Calculated properties

We ran GGA-PBEsol on C substituting for N (next to 1 Mo and 3 W) in WMoN2 (space group P3m1) (1 in 18) and found that its density of states within about 0.4 eV of the Fermi level is 0.661 states/eV per atom.
When Sb substituting for Ge (next to 1 Ge and 3 Sn) in SnSi2Ge3 (space group P3m1) (1 in 12) is calculated with GGA-PBE (remark: doubtful), the density of states within about 0.4 eV of the Fermi level is 0.176 states/eV per atom.
When LiRuIn2 (space group Fm-3m) is calculated with GGA-PBE, the density of states within about 0.4 eV of the Fermi level is 0.502 states/eV per atom.
We ran GGA-PBEsol on HfTaSi2 (space group P4/mmm) and found that its density of states within about 0.4 eV of the Fermi level is 0.507 states/eV per atom.
When Zr6AlSn (space group Pm-3) is calculated with DFT-LDA, the density of states within about 0.4 eV of the Fermi level is 1.225 states/eV per atom.
We ran r2SCAN+rVV10 on SrIrP (space group P2_13) and found that its density of states within about 0.4 eV of the Fermi level is 0.230 states/eV per atom.
When CoRhAgCu (space group P1) is calculated with r2SCAN meta-GGA, the density of states within about 0.4 eV of the Fermi level is 0.592 states/eV per atom, the spin polarisation near the Fermi level is -42.42 % and the largest spin moment on one atom is 2.156 μB.
When a neutral C-on-Si antisite (3-fold site) in Si2CGe (space group R3m) (28-atom cell) is calculated with DFT-LDA, the density of states within about 0.4 eV of the Fermi level is 0.193 states/eV per atom.
We ran GGA-PBE on a sheet of HfSn2STe5 and found that its density of states within about 0.4 eV of the Fermi level is 0.315 states/eV per atom.
When Pa3Sb4 (space group I-43d) is calculated with r2SCAN meta-GGA, the density of states within about 0.4 eV of the Fermi level is 2.229 states/eV per atom.
We ran r2SCAN meta-GGA on a neutral Si-on-C antisite (site 5 of 5) in TaSi4C5 (space group R3m) (40-atom cell) and found that its density of states within about 0.4 eV of the Fermi level is 0.208 states/eV per atom.
When a neutral vacant Hg site (VHg) in CsCl-type MnHg (space group Pm-3m) (32-atom host supercell) is calculated with GGA-PBE, the density of states within about 0.4 eV of the Fermi level is 0.636 states/eV per atom, the net spin moment of the cell is 0.001 μB and the largest spin moment on one atom is 3.937 μB.